Compound & Space group & Case & Functional & Remark & Result \\
\hline
(111) BaIrP surface & P2$_{1}$3 & terminated by half a layer of Ba, with Ir beneath & DFT (r2SCAN) & - & work function Φ 3.2 eV \\
AgMg$_{2}$InTe$_{4}$ & I$\bar{4}$2m & substitutional Al on the Mg site (AlMg) & hybrid DFT (HSE06) & further charges may be stable & (+1/0) CTL above the VBM 2.03 eV; (+1/0) CTL below the CBM 0.03 eV \\
strontium yttrium oxide & Fd$\bar{3}$m & substitutional Tb on the Y site (TbY), in the growth that favours it most & r2SCAN with HSE06 band edges & - & defect formation energy at the valence band maximum (q = 0) 0.08 eV \\
(001) SrAu$_{2}$Ge$_{2}$ surface & I4/mmm & terminated by half a layer of Sr, with Ge beneath & DFT (r2SCAN) & - & mean in-plane tensile surface stress 0.1 N/m \\